* Os lattice-matched in-plane to an Ag(110) substrate, 1-ML overlayer: r2SCAN+rVV10 WF 4.67 eV, closest film–substrate contact to Ag, first film layer 2.75 Å, net atomic charge from Bader analysis, per first-layer atom -0.03 e, size of the outermost atomic layer's Hirshfeld spin moment, per atom 2.41 μ_B, d-band centre of the outermost atomic layer, referenced to the Fermi energy -1.10 eV
* TiSi (Pnma), N trapped at a vacancy of Si: PBEsol on rescaled r2SCAN geometries (remark: not checked against measurements) log10 of the vacancy-to-host-atom ratio at which half of the nitrogen is trapped at 100 °C -33.8, log10 of the vacancy-to-host-atom ratio at which half of the nitrogen is trapped at 400 °C -18.8, log10 of the vacancy-to-host-atom ratio at which half of the nitrogen is trapped at 800 °C -11.8
* gas-phase ion-pair formation e⁻ + SnMe3(OH) → SnMe2(OH)⁺ + CH3⁻ + e⁻: CCSD(T)//ωB97X-D3(BJ) (remark: not checked against measurements) minimum energy thermochemically required for the reaction at 0 K 9.55 eV
* the reaction SiHCl3* → SiCl3* + H* on Si-terminated NiSi2(111): harmonic transition-state theory on RPBE//rev-vdW-DF2 log₁₀(k_−1/s⁻¹), reverse step, per site with θ = 1 for each reacting adsorbate, T = 300 °C 1.9, log10 of the reactive sticking probability at 300 °C -11.5
* Ga2O3 in the amorphous state, O atom (bonded to 3 Ga; 3.23 Å from the defect) at interstitial H (charge +1; as a hydroxyl; nearest metals Ga at 2.2 Å, Ga at 2.3 Å, Ga at 2.6 Å, Ga at 2.9 Å and Ga at 2.9 Å): r²SCAN (remark: not checked against measurements; a learned potential made the glass; includes a lasting rearrangement of the glass; without the cell's charged background, about 0.2 eV higher per unit of positive charge; with the core hole its sign may differ) O 1s binding energy shift in the initial-state approximation, relative to the O mean in the pristine film 0.32 eV, ΔE_B(O 1s, initial state) with respect to the same site in the defect-free cell -0.34 eV
* gas-phase ion-pair formation e⁻ + AsH2Me → AsH2⁻ + CH3⁺ + e⁻: r2SCAN-D4//ωB97X-D3(BJ) (remark: not checked against measurements) minimum energy thermochemically required for the reaction at 0 K 11.43 eV
* elementary step AlH(CH3)2* + TiI4* → AlH(CH3)2I* + TiI3* on Al-terminated Al3Ti(110): harmonic transition-state theory on RPBE//rev-vdW-DF2 (remark: a bond is so stretched that an adsorbate may be little more than its pieces) log₁₀(k_−1/s⁻¹), reverse step, per site with θ = 1 for each reacting adsorbate, T = 300 °C 8.8
* aqueous cleavage of the Si-C bond of Si(OH)3-CH2SiH3 (a cluster model of SiC or SiCO) by two HF, 3 more waters included explicitly, 1 mol dm⁻³ etchant with its components already associated, proceeds associatively: PBE0-D3(BJ)/SMD//B3LYP-D4 (remark: this method missed its lab check) Gibbs free energy of activation ΔG‡ at 25 °C for the greatest climb from the reactants or any previously reached minimum 162.8 kJ/mol, log10 of the pseudo-first-order Eyring rate constant per bond in s⁻¹ at 25 °C and 1 mol/L preassociated etchant -15.7
* β-Si3N4(0001) with NH2 and NH coverages of 6.0 and 6.0 nm⁻², band of the symmetric N-H stretch of hydrogen-bonded NH2 bonded to Si (one mode per cell) at the reacting site after the step N-H* + Hf(MeCp)2Me(OMe) → N-Hf(MeCp)2(OMe)* + CH4, lateral cell size 1.5 nm²: r2SCAN+rVV10 (remark: not checked against measurements; the product may have lower forms) out-of-plane IR intensity per cell 0.6 km/mol
* gas-phase reaction Li(acac) → Li + acac, acac: acetylacetonato: a collision-limit estimate on ωB97M-V//PBE0-D3(BJ) (remark: not checked against measurements) upper limit of log10 k∞ (k∞ in s⁻¹) at 200 °C -35.9, upper limit of log10 k∞ (k∞ in s⁻¹) at 300 °C -26.6, upper limit of log10 k∞ (k∞ in s⁻¹) at 400 °C -20.1
* dissociative electron ionisation of an isolated SnCl3(NH2) molecule into SnCl3⁺, neutral NH2 and 2 outgoing electrons: r2SCAN-D4//ωB97X-D3(BJ) (remark: not checked against measurements) minimum energy thermochemically required for the reaction at 0 K 11.55 eV
* gas-phase reaction Nb(SiH3)F4⁻ → Nb(SiH3)F3⁻ + F: ωB97M-V//ωB97X-D3(BJ) (remark: not checked against measurements) energy change on dissociation at 0 K 5.57 eV
* a-Ga-Zn-O (cation ratio Ga:Zn = 1:2), O atom (bonded to 1 Ga and 2 Zn; 2.82 Å from the defect) at interstitial H (charge +1; as a hydroxyl; nearest metals Zn at 2.5 Å, Zn at 2.7 Å, Zn at 2.8 Å, Ga at 2.8 Å and Ga at 3.1 Å): r²SCAN (remark: not checked against measurements; a learned potential made the glass; includes a lasting rearrangement of the glass; without the cell's charged background, about 0.2 eV higher per unit of positive charge; with the core hole its sign may differ) O 1s binding energy shift in the initial-state approximation, relative to the O mean in the pristine film -0.29 eV, ΔE_B(O 1s, initial state) with respect to the same site in the defect-free cell 0.09 eV
* the gas-phase dissociative ionization e⁻ + AlH(SMe) → Al(SMe)⁺ + H + 2 e⁻: B2GP-PLYP-D3(BJ)//ωB97X-D3(BJ) (remark: not checked against measurements) minimum energy thermochemically required for the reaction at 0 K 9.91 eV
* Br/Si(001)-(2×1), Br-covered everywhere but the reaction site, reaction AsH3(g) → AsH2* + H* (dissociative adsorption) at the two atoms of one dimer (bare Si and bare Si), 2.36 nm² slab cell: HSE06-D3(BJ)//r2SCAN+rVV10 with a CCSD(T) cluster correction (remark: not checked against measurements) E_ads before reaction (negative = bound) -1.21 eV, energy change on going from the separated reactants to the product -2.67 eV
* SiOCH, modeled as methylated amorphous SiO2 with 2.8 Si-CH3 and 1.4 OH per nm², reaction Ru(tmm)(CO)3 → Ru(tmm)(CO)2* + CO (Ru(tmm)(CO)3 = tricarbonyl(trimethylenemethane)ruthenium) at a full inhibitor layer of butanoic acid (bound by nPrCOOH + OH* → C4H7O2* + H2O; 0.7 per nm²), A = 1.45 nm², P = 10 Pa: transition-state theory on r2SCAN+rVV10 (remark: not checked against measurements; an unconfirmed saddle; one patch of a glass that a learned potential made; the slab may have a lower form; with estimated vibrations) log10(net TOF / s⁻¹) at 150 °C, without competing reactions -15.4, log10(net TOF / s⁻¹) at 250 °C, without competing reactions -12.6, log10(net TOF / s⁻¹) at 350 °C, without competing reactions -10.7